DFT results

| crystal | symmetry | functional | result |
|---|---|---|---|
| RbBeScSe3 (rubidium beryllium scandium selenide) | Cmcm, #63 | r2SCAN+rVV10 | average Bader volume per Rb atom 27.2 Å³; average Bader volume per Be atom 2.5 Å³; average Bader volume per Sc atom 10.5 Å³; average Bader volume per Se atom 36.1 Å³ |
| Sc5CoNi4 intermetallic | P4/mmm, #123 | DFT (r2SCAN) | average Bader volume per Sc atom 10.8 Å³; average Bader volume per Co atom 20.3 Å³; average Bader volume per Ni atom 20.4 Å³ |
| VCo2Ir intermetallic | P4/mmm, #123 | DFT (r2SCAN) | average Bader volume per V atom 8.8 Å³; average Bader volume per Co atom 10.9 Å³; average Bader volume per Ir atom 17.4 Å³ |
| C9H15GdO12 | Cc, #9 | r2SCAN+rVV10 | average Bader volume per Gd atom 13.7 Å³; average Bader volume per H atom 2.4 Å³; average Bader volume per C atom 8.1 Å³; average Bader volume per O atom 15.1 Å³ |
| SnSb4O12 | I4/mmm, #139 | DFT (r2SCAN) | average Bader volume per Sn atom 10.0 Å³; average Bader volume per Sb atom 9.0 Å³; average Bader volume per O atom 14.0 Å³ |
| LaPdPt4 intermetallic | F-43m, #216 | DFT (r2SCAN) | average Bader volume per La atom 18.3 Å³; average Bader volume per Pd atom 18.3 Å³; average Bader volume per Pt atom 18.2 Å³ |
| LiSrPO4 | P61, #169 | DFT (r2SCAN) | average Bader volume per Li atom 3.0 Å³; average Bader volume per Sr atom 17.2 Å³; average Bader volume per P atom 2.8 Å³; average Bader volume per O atom 16.4 Å³ |
| Ag8Zn4Ga | C2/m | DFT (r2SCAN) | average Bader volume per Ag atom 17.5 Å³; average Bader volume per Zn atom 13.6 Å³; average Bader volume per Ga atom 15.9 Å³ |
| Ba3GeSe4 | Pm, #6 | r2SCAN+rVV10 | average Bader volume per Ba atom 28.0 Å³; average Bader volume per Ge atom 25.1 Å³; average Bader volume per Se atom 39.0 Å³ |
| RhSiTe | P21/c, #14 | DFT (r2SCAN) | average Bader volume per Rh atom 18.4 Å³; average Bader volume per Si atom 14.0 Å³; average Bader volume per Te atom 25.4 Å³ |
| CsKAgF6 (cesium potassium silver fluoride) | C2, #5 | DFT (r2SCAN) | average Bader volume per Cs atom 38.0 Å³; average Bader volume per K atom 19.9 Å³; average Bader volume per Ag atom 11.1 Å³; average Bader volume per F atom 17.5 Å³ |
| C20H32CoN6O12 | P-1, #2 | r2SCAN+rVV10 | average Bader volume per N atom 9.6 Å³; average Bader volume per H atom 5.0 Å³; average Bader volume per Co atom 9.2 Å³; average Bader volume per C atom 9.9 Å³; average Bader volume per O atom 16.9 Å³ |
| ordered PbHf0.2Ti0.8O3 | Cm, #8 | DFT (r2SCAN) | average Bader volume per Pb atom 19.9 Å³; average Bader volume per Hf atom 10.1 Å³; average Bader volume per Ti atom 7.2 Å³; average Bader volume per O atom 12.8 Å³ |
| ScRh2B3 (scandium rhodium boride) | Cmcm, #63 | DFT (r2SCAN) | average Bader volume per Sc atom 9.6 Å³; average Bader volume per Rh atom 15.1 Å³; average Bader volume per B atom 8.1 Å³ |
| MnCuGa intermetallic | P-62m, #189 | DFT (r2SCAN) | average Bader volume per Mn atom 12.2 Å³; average Bader volume per Cu atom 14.0 Å³; average Bader volume per Ga atom 15.1 Å³ |
| Zr2NiPd intermetallic | Amm2, #38 | DFT (r2SCAN) | average Bader volume per Zr atom 14.7 Å³; average Bader volume per Ni atom 19.4 Å³; average Bader volume per Pd atom 22.7 Å³ |
| Na3YbBr6 (sodium ytterbium bromide) | C2, #5 | r2SCAN+rVV10 | average Bader volume per Na atom 9.4 Å³; average Bader volume per Yb atom 14.7 Å³; average Bader volume per Br atom 41.5 Å³ |
| ordered Rb0.5K0.5SnAs | P3m1, #156 | r2SCAN+rVV10 | average Bader volume per Rb atom 29.6 Å³; average Bader volume per K atom 22.9 Å³; average Bader volume per Sn atom 35.3 Å³; average Bader volume per As atom 34.4 Å³ |
| MgNbRhIr intermetallic | F-43m, #216 | DFT (r2SCAN) | average Bader volume per Mg atom 4.9 Å³; average Bader volume per Nb atom 12.9 Å³; average Bader volume per Rh atom 19.9 Å³; average Bader volume per Ir atom 24.0 Å³ |
| ScTi2B6 (scandium titanium boride) | P6/mmm, #191 | DFT (r2SCAN) | average Bader volume per Sc atom 8.6 Å³; average Bader volume per Ti atom 8.7 Å³; average Bader volume per B atom 9.1 Å³ |
| BaHfPt intermetallic | P4/nmm, #129 | DFT (r2SCAN) | average Bader volume per Ba atom 30.9 Å³; average Bader volume per Hf atom 16.9 Å³; average Bader volume per Pt atom 37.4 Å³ |
| Ca2YAl9 intermetallic | R-3m, #166 | DFT (r2SCAN) | average Bader volume per Ca atom 14.4 Å³; average Bader volume per Y atom 18.0 Å³; average Bader volume per Al atom 21.3 Å³ |
| FeCo2Pt5 | Pbam | DFT (r2SCAN) | average Bader volume per Fe atom 9.7 Å³; average Bader volume per Co atom 10.0 Å³; average Bader volume per Pt atom 16.6 Å³ |
| CaRu2Ga3 intermetallic | Cmcm, #63 | DFT (r2SCAN) | average Bader volume per Ca atom 14.8 Å³; average Bader volume per Ru atom 21.0 Å³; average Bader volume per Ga atom 17.1 Å³ |
| Rb5Cd2Tl11 intermetallic | Amm2, #38 | DFT (r2SCAN) | average Bader volume per Rb atom 35.6 Å³; average Bader volume per Cd atom 21.9 Å³; average Bader volume per Tl atom 40.0 Å³ |
| CaLa2N2 | Immm | DFT (r2SCAN) | average Bader volume per Ca atom 15.9 Å³; average Bader volume per La atom 26.0 Å³; average Bader volume per N atom 18.6 Å³ |
| CaScPu2O8 (calcium scandium plutonium oxide) | P2, #3 | r2SCAN+U | average Bader volume per Ca atom 11.4 Å³; average Bader volume per Sc atom 8.7 Å³; average Bader volume per Pu atom 14.7 Å³; average Bader volume per O atom 14.4 Å³ |
| Ni2AlSi (nickel aluminum silicide) | P4/mmm, #123 | DFT (r2SCAN) | average Bader volume per Ni atom 14.1 Å³; average Bader volume per Al atom 6.3 Å³; average Bader volume per Si atom 10.6 Å³ |
| CeRhSn2 intermetallic | Cmcm, #63 | DFT (r2SCAN) | average Bader volume per Ce atom 22.5 Å³; average Bader volume per Rh atom 22.7 Å³; average Bader volume per Sn atom 25.1 Å³ |
| Sr5Cr3O12F | P21, #4 | r2SCAN+U | average Bader volume per Sr atom 16.9 Å³; average Bader volume per Cr atom 7.6 Å³; average Bader volume per O atom 16.0 Å³; average Bader volume per F atom 19.2 Å³ |
| KCu2H3 (potassium copper hydride) | Cmcm, #63 | DFT (r2SCAN) | average Bader volume per K atom 22.7 Å³; average Bader volume per Cu atom 16.6 Å³; average Bader volume per H atom 10.2 Å³ |
| C16H14BaO8 | C2/c, #15 | r2SCAN+rVV10 | average Bader volume per Ba atom 25.7 Å³; average Bader volume per H atom 4.9 Å³; average Bader volume per C atom 9.8 Å³; average Bader volume per O atom 17.8 Å³ |